[G0W0@ωB97X-D3(BJ)//ωB97X-D3(BJ)] gaseous RhCp(CO)(NCMe), name: (acetonitrile)(carbonyl)(cyclopentadienyl)rhodium (remark: not checked against measurements): ionisation energy of occupied level 7, counted from the highest, degenerate levels grouped = 12.7 eV, ionisation energy of occupied level 8, counted from the highest, degenerate levels grouped = 13.0 eV, ionisation energy of occupied level 9, counted from the highest, degenerate levels grouped = 13.2 eV, ionisation energy of occupied level 10, counted from the highest, degenerate levels grouped = 13.7 eV, ionisation energy of occupied level 11, counted from the highest, degenerate levels grouped = 14.5 eV, ionisation energy of occupied level 12, counted from the highest, degenerate levels grouped = 15.7 eV
[harmonic transition-state theory on optB88-vdW//rev-vdW-DF2] the reaction AlH3(N(CH3)3)* → AlH3* + N(CH3)3* on Ru(0001) precovered with 13.8 Al per nm², 1.02 nm² cell (remark: the same calculation in rev-vdW-DF2 missed its lab check on clean surfaces' barriers; the surface itself rearranges; no saddle, as the path falls straight to the products; may be too fast, as any rise to the separated fragments isn't counted): log10 of the reaction probability per gas-surface collision at 300 °C = -0.2
[RPBE on r²SCAN geometries] ruthenium monosilicide in Pm-3m, #221, manganese diffusing by the vacancy mechanism, on the Si sublattice, in a pair with one Si vacancy (remark: the same calculation in r2SCAN missed its lab check; may not be converged with the cell's size): activation energy of diffusion at a fixed vacancy concentration = 2.94 eV
[TASK on r²SCAN geometries] C-doped InAlP2 (P-4m2, 6.25% of In sites substituted, 6.8×10²⁰ cm⁻³), ordered alloy, periodic neutral dopants, undoped r2SCAN lattice, site symmetry m, no SOC (remark: not checked against measurements; another form is close in energy, and other methods may prefer it): C share of the CB edge = 1.6 %, Ec(minority spin) − Ec(majority spin) = -0.004 eV
[r²SCAN+rVV10//rev-vdW-DF2] reaction Al(N(CH3)2)I* → AlI* + N(CH3)2* on Al/Cu-terminated η2-CuAl(001) (axes b < c < a) (remark: the same calculation in rev-vdW-DF2 missed its lab check; a lower path, on which other bonds change too, may exist): reaction barrier measured from the adsorbed reactant = 1.54 eV
[PBEsol on HSE06 geometries] rutile (titanium dioxide), technetium at the titanium position, charge -1, spin 1, about D2h symmetry, nucleus: Ti with 6 O at 1.92 to 1.98 Å, 3.6 Å from the atom with the most spin, mean of 4 alike (remark: not checked against measurements): ⁴⁷Ti quadrupolar coupling constant = 10.9 MHz
[ωB97M-V/SMD//B3LYP-D4] 1st intermediate of aq. Si-N cleavage by H3PO4 (SiF3-N(CH3)SiH3, cluster model for SiCN), 3 further explicit waters, etchant at 1 mol/L, associative path; at this point: adduct: Wiberg bond order (WBO) of the silicon–nitrogen bond to the leaving group = 0.78, q_IAO(central Si) = 1.96 e, partial charge on the leaving nitrogen from intrinsic atomic orbital analysis = -1.03 e, WBI of the newly formed Si–O bond = 0.44
[rev-vdW-DF2] Te on Se's site beside a vacancy of Se in the same plane in free-standing monolayer 2H-WSe2: stable charge state at midgap Fermi level = 0.00 e